Computed values

crystal & case & theory & average Cr-C bond distance [Å] & min. intermol. C-H dist. [Å] & min. intermol. O-H dist. [Å] & shortest nonbonded C...C distance between molecules [Å] \\
\hline
solid Cr(C9H12O3)(CO)3 (C9H12O3 has SMILES COc1cc(OC)cc(OC)c1) & molecular solid, R3c, 2 f.u. per primitive cell & rev-vdW-DF2 & 2.113 & 2.75 & 2.61 & 3.47 \\